Computed values

Crystal  Space group  Method  Total magnetic moment per atom [μB per atom]
Ba1 P2 Pt2  P4/mmm  r2SCAN+rVV10  0.0